First-principles data

HSE06 hybrid DFT run on Ni3Co4Pt (space group Pmm2, no. 25), under biaxial strain of +2% in the (010) plane, other dimensions fixed finished: computed band gap = 0.00 eV
r2SCAN meta-GGA run on NbNaCs2OBr5 (space group I4mm, no. 107) finished: volume = 31.2 Å³ per atom
SevenNet-l3i5 (machine-learned potential) run on Bi2NaLiTe4 (space group Imma, no. 74), Imma ordering, 46% unlike pairs finished: energy relative to the P2/m order = -0.018 meV/atom
r2SCAN meta-GGA run on ZnSeO4 (space group I41/a) finished: mean electron effective mass = 0.37 electron masses